Simulation summary

Q: What does r2SCAN+rVV10 give for the anatase phase of TiO2 ((001)-oriented film under +3% biaxial strain, space group P41212) (remark: not checked against measurements)?
A: The average Ti–ligand bond length is 1.961 Å, the shortest Ti–ligand distance is 1.919 Å, the effective CN of Ti atoms is 5.9, the maximum titanium offset with respect to its site in the ideal structure is 0.10 Å and the maximum oxygen offset with respect to its site in the ideal structure is 0.05 Å.

Q: What does ωB97M-V//ωB97X-D3(BJ) give for gaseous CoCp(CO)(N2) (name: carbonyl(cyclopentadienyl)(dinitrogen)cobalt) (remark: a ground state's spin is unsure)?
A: The cobalt 3d content of the orbital vacated by vertical electron removal is 64 %, the carbon 2p content of the orbital vacated by vertical electron removal is 21 %, the nitrogen 2p content of the orbital vacated by vertical electron removal is 8 % and the root-mean-square orbital radius r_rms of the electron removed by vertical ionization is 1.5 Å.